First-principles data

rhombohedral FeBiO₃ by HSE06 → computed band gap 3.52 eV
Sr₂CN₂O (space group No. 166) by SCAN → computed band gap 4.01 eV
Ni₃Ag₂CuO₆ (space group No. 12) by HSE06 → computed band gap 0.00 eV
HfTaSi (space group No. 69) by PBEsol → computed band gap 0.00 eV
TaHfScO₆ (space group No. 102), uniaxially strained by +4.5% along [100] by evGW0@r2SCAN → computed band gap 5.37 eV
Zn₃Sr₂BaO₆ (space group No. 5) by r2SCAN → computed band gap 2.74 eV
KAgF2 (space group P63/mmc) by HSE06 → computed band gap 3.57 eV
Cd₂MgSeSTe (space group No. 8), biaxially strained by +3% in the (001) plane, cell otherwise fixed by HSE06 → computed band gap 1.80 eV
Y₂Sr₂O₅ (space group No. 12), using the Sr₂Sc₂O₅ cell parameters by HSE06 → computed band gap 4.52 eV
Li₂AgPS₄ (space group No. 121), +6.75% shear, axes [100] and [001] by M06-2X → computed band gap 5.61 eV
ZnSiN₂ (space group No. 166), uniaxial [0001] strain of +2.4%, laterally clamped by PBEsol+D3(BJ) → computed band gap 2.35 eV
VTa₂NbC₂ (space group No. 6) by r2SCAN → computed band gap 0.00 eV
InCaSr₂O (space group No. 123) by PBEsol → computed band gap 0.00 eV
ZnCa₂O₃ (space group No. 62) by r2SCAN+D3(BJ)-ATM → computed band gap 3.70 eV
CaCd2GaAl (space group C2) by LDA → computed band gap 0.00 eV
AlGaB₂N₄ (space group No. 6), biaxially strained by +3% in the (010) plane, cell otherwise fixed by DSH → computed band gap 5.32 eV